Computed values

formula	space group	method	result	measured
hexagonal Ti$_{2}$GaN	P6$_{3}$/mmc	r2SCAN+rVV10	density 5.82 g/cm³; energy above competing phases -40 meV/atom; cohesive energy 5.78 eV/atom; states at Fermi level 0.40 per eV per atom	density = 5.75 g/cm³ (hexagonal, from lattice parameters)
2H-WSe2	P63/mmc	vdW-DF-cx	density 9.38 g/cm³; energy above competing phases -564 meV/atom	density = 9.32 g/cm³
cubic IrBe$_{4}$Al	F$\bar{4}$3m	r2SCAN+rVV10	density 7.53 g/cm³; energy above competing phases -182 meV/atom; cohesive energy 5.10 eV/atom	-
orthorhombic GdPd$_{2}$Ga	Pnma	r²SCAN	density 9.88 g/cm³; energy above competing phases -16 meV/atom; cohesive energy 4.65 eV/atom; states at Fermi level 0.51 per eV per atom	-
YRuAl	Pnma	r2SCAN+rVV10	density 6.40 g/cm³; energy above competing phases 13 meV/atom; cohesive energy 5.51 eV/atom; states at Fermi level 0.63 per eV per atom	-
orthorhombic Ca$_{5}$Rh$_{14}$B$_{10}$	Fmmm	r²SCAN	density 7.57 g/cm³; energy above competing phases -2 meV/atom; cohesive energy 5.82 eV/atom; states at Fermi level 0.17 per eV per atom	-
orthorhombic La$_{2}$CoSn$_{4}$	Amm2	r²SCAN	density 7.25 g/cm³; energy above competing phases 6 meV/atom; cohesive energy 4.28 eV/atom; states at Fermi level 0.40 per eV per atom	-
orthorhombic Dy$_{2}$SbSe	Pmmn	r2SCAN+rVV10	density 8.32 g/cm³; energy above competing phases 9 meV/atom; states at Fermi level 0.31 per eV per atom	-